DFT results

4H-SiC, F(C)–Si(C), 4H polytype, charge state 0, S = 1/2, both on quasi-cubic C sites, approximately C1 symmetry; HSE06 hybrid DFT; net spin magnetization summed over all C sites: 0.25 electrons; net spin magnetization summed over all F sites: 0.06 electrons; net spin magnetization summed over all Si sites: 0.68 electrons